DFT results

1. MoSb2 [Pnnm], +0.8% isotropic strain within the (001) plane: PET-OMat-S (machine-learned potential) strain energy per atom 1.545 meV per atom, half-trace of the in-plane stress tensor (compression negative) 1.241 GPa